With HSE06 on r2SCAN geometries, we obtain for an O atom (bonded to 1 In, 1 Ga and 1 Zn; 3.39 Å from the defect) at interstitial H (charge -1; as H on metal; nearest metals Ga at 1.6 Å, Zn at 1.8 Å, Zn at 2.9 Å, Ga at 3.1 Å and Zn at 3.5 Å) in non-crystalline InGaZnO4 (remark: such values missed their lab check; a learned potential made the glass; usually not the lowest form at this charge; includes a lasting rearrangement of the glass) a ¹⁷O NMR quadrupolar coupling parameter C_Q of 6.02 MHz.